{"formula": "F diffusion along the coincidence interface of W(110) with N-terminated TiN(111)", "case": "matched at 14:13 surface cells, rotated by 0.8°, TiN strained by 0.8% and -2.2%", "xc": "PBEsol", "remark": "the same calculation in r2SCAN missed its lab check; an idealized interface; metastable, as the host can rebuild around the defect", "relative energy of interstitial F, referenced to the most stable F state there [eV]": 1.12}